Calculated properties

Compound  System  Method  Remark  Result
interstitial C near the interface of SiO2 on the polar faces of 4H-SiC  0.7 Å into the 4H-SiC from interface 2, the C face, (000-1), of 4H-SiC against SiO2, bonded to 1 C + 3 Si at charge +2, bonded to 1 C + 1 H + 2 Si at charge -2  HSE06 hybrid DFT  one site in one model; the defect moves or rebonds away from this site; its depth differs with its charge  net spin moment (charge state -2) 0.00 μB; length of the C atom's shortest bond, to H (charge state -2) 1.079 Å; intrinsic atomic orbital (IAO) charge of the C atom (charge state -2) -0.81 e
terminal O with a dangling bond, attached to one Si, near the interface of SiO2 on Si(001) in model 3  5.4 Å deep in a-SiO2, measured from interface 1  HSE06 hybrid DFT  one site in one model  net spin moment (charge state -1) 0.00 μB; length of the O atom's shortest bond, to Si (charge state -1) 1.532 Å; intrinsic atomic orbital (IAO) charge of the O atom (charge state -1) -1.06 e
missing O atom with H added, near the boundary of amorphous Al2O3 on amorphous InGaZnO4  1.5 Å deep in a-InGaZnO4, measured from interface 1  HSE06 hybrid DFT  one site in one model; the passivant doesn't stay bonded at the defect  net spin moment (charge state +3) 0.00 μB; length of the H atom's shortest bond, to O (charge state +3) 0.987 Å; intrinsic atomic orbital (IAO) charge of the H atom (charge state +3) 0.37 e
an O vacancy with added Cl near the interface of amorphous SiO2 on amorphous InGaZnO4 (model 2)  1.3 Å into the amorphous InGaZnO4 from interface 2  HSE06 hybrid DFT  one site in one model  net spin moment (charge state +1) 0.00 μB; length of the Cl atom's shortest bond, to Zn (charge state +1) 2.33 Å; intrinsic atomic orbital (IAO) charge of the Cl atom (charge state +1) -0.27 e